Calculated properties

## the gas-phase dissociative electron attachment e⁻ + Nb(NtBu)H3 → Nb(NtBu)H2 + H⁻
ωB97M-V//ωB97X-D3(BJ) results
remark: not checked against measurements
0 K thermochemical limit for the reaction: 2.26 eV

## the gas-phase dissociative electron attachment e⁻ + InH2(hmds) → InH2⁻ + hmds, hmds: bis(trimethylsilyl)amido
B2GP-PLYP-D3(BJ)//ωB97X-D3(BJ) results
remark: not checked against measurements
0 K thermochemical limit for the reaction: 2.36 eV

## dissociative (e,2e) ionization of gas-phase AsH2(OH) to OH⁺ and neutral AsH2
r2SCAN-D4//ωB97X-D3(BJ) results
remark: not checked against measurements
0 K thermochemical limit for the reaction: 16.12 eV

## WO(NH2)⁺ formation from gas-phase WO2(NH2) (e⁻ + WO2(NH2) → WO(NH2)⁺ + O + 2e⁻)
PBE0-D3(BJ)//ωB97X-D3(BJ) results
remark: not checked against measurements; a ground state's spin is unsure
0 K thermochemical limit for the reaction: 14.99 eV

## gas-phase dissociative electron attachment e⁻ + Ta(tBu)Cl4 → Ta(tBu)Cl3⁻ (rearranged) + Cl
B2GP-PLYP-D3(BJ)//ωB97X-D3(BJ) results
remark: not checked against measurements
0 K thermochemical limit for the reaction: 2.49 eV

## reaction InH3(AsH3)(g) + e⁻ → InH2(AsH3)⁺(g) + H⁻(g) + e⁻
CCSD(T)//ωB97X-D3(BJ) results
remark: not checked against measurements
0 K thermochemical limit for the reaction: 8.26 eV

## gas-phase dissociative ionization e⁻ + SiMe3Et → SiMe3⁺ + C2H5 + 2 e⁻
r2SCAN-D4//ωB97X-D3(BJ) results
remark: not checked against measurements
0 K thermochemical limit for the reaction: 9.70 eV

## H atom elimination from GeH3Br upon gas-phase electron capture to leave the GeH2Br⁻ anion
ωB97M-V//ωB97X-D3(BJ) results
remark: not checked against measurements
0 K thermochemical limit for the reaction: 1.02 eV

## the gas-phase dissociative ionization e⁻ + Hf(MeCp)(NMe2)3 → Hf(MeCp)(NMe2)2 + NMe2⁺ + 2 e⁻
r2SCAN-D4//ωB97X-D3(BJ) results
remark: not checked against measurements; a ground state's spin is unsure; the ion is taken intact, though it has a lower isomer
0 K thermochemical limit for the reaction: 12.26 eV

## the gas-phase dissociative electron attachment e⁻ + Cu(O2CH) → Cu⁻ + O2CH
B2GP-PLYP-D3(BJ)//ωB97X-D3(BJ) results
remark: not checked against measurements
0 K thermochemical limit for the reaction: 2.64 eV

## gas-phase DEA process e⁻ + Zn(CF3) → Zn + CF3⁻
ωB97M-V//ωB97X-D3(BJ) results
remark: not checked against measurements
0 K thermochemical limit for the reaction: -1.10 eV

## reaction RhHCl(g) + e⁻ → RhH⁺(g) + Cl⁻(g) + e⁻
ωB97M-V//ωB97X-D3(BJ) results
remark: not checked against measurements
0 K thermochemical limit for the reaction: 7.89 eV

## dissociative (e,2e) ionization of gas-phase ScCl2(SH) to SH⁺ and neutral ScCl2
PBE0-D3(BJ)//ωB97X-D3(BJ) results
remark: not checked against measurements
0 K thermochemical limit for the reaction: 14.35 eV

## reaction Ta(O)H2(g) + e⁻ → TaH2⁺(g) + O⁻(g) + e⁻
r2SCAN-D4//ωB97X-D3(BJ) results
remark: not checked against measurements
0 K thermochemical limit for the reaction: 14.59 eV

## gas-phase dissociative ionization e⁻ + Al(iPr)2 → Al(iPr)⁺ + iPr + 2 e⁻
B2GP-PLYP-D3(BJ)//ωB97X-D3(BJ) results
remark: not checked against measurements
0 K thermochemical limit for the reaction: 8.57 eV

## gas-phase dissociative electron attachment e⁻ + SiH3(CH2tBu) → SiH3 + CH2tBu⁻
B2GP-PLYP-D3(BJ)//ωB97X-D3(BJ) results
remark: not checked against measurements
0 K thermochemical limit for the reaction: 3.53 eV

## gas-phase DEA reaction SeBr2 + e⁻ → SeBr + Br⁻
ωB97M-V//ωB97X-D3(BJ) results
remark: not checked against measurements
0 K thermochemical limit for the reaction: -1.34 eV

## free-electron attachment to gas-phase In(NH3) producing the atomic indium anion and neutral NH3
CCSD(T)//ωB97X-D3(BJ) results
remark: not checked against measurements; an atom's spin-orbit lowering may be too small
0 K thermochemical limit for the reaction: -0.07 eV

## the gas-phase dissociative electron attachment e⁻ + TaMeCl → TaMe + Cl⁻
r2SCAN-D4//ωB97X-D3(BJ) results
remark: not checked against measurements; a ground state's spin is unsure
0 K thermochemical limit for the reaction: 1.57 eV

## the gas-phase ion-pair formation e⁻ + SnF2Br → SnF2⁺ + Br⁻ + e⁻
B2GP-PLYP-D3(BJ)//ωB97X-D3(BJ) results
remark: not checked against measurements
0 K thermochemical limit for the reaction: 8.91 eV

## SeF4⁺ formation from gas-phase SeF5 (e⁻ + SeF5 → SeF4⁺ + F + 2e⁻)
PBE0-D3(BJ)//ωB97X-D3(BJ) results
remark: not checked against measurements
0 K thermochemical limit for the reaction: 13.55 eV

## gas-phase dissociative ionization e⁻ + n-C3F7OCH3 → CH3OCFCF2CF3⁺ + F + 2 e⁻, parent molecule: heptafluoropropyl methyl ether
r2SCAN-D4//ωB97X-D3(BJ) results
0 K thermochemical limit for the reaction: 12.51 eV

## gas-phase ion-pair formation e⁻ + SiCl(OMe)2 → SiCl(OMe)⁻ + OCH3⁺ (rearranged) + e⁻
r2SCAN-D4//ωB97X-D3(BJ) results
remark: not checked against measurements
0 K thermochemical limit for the reaction: 9.78 eV

## gas-phase formation of the bare Ir⁺ ion via e⁻ + Ir(PH3) → Ir⁺ + PH3 + 2e⁻
PBE0-D3(BJ)//ωB97X-D3(BJ) results
remark: not checked against measurements; a ground state's spin is unsure
0 K thermochemical limit for the reaction: 10.96 eV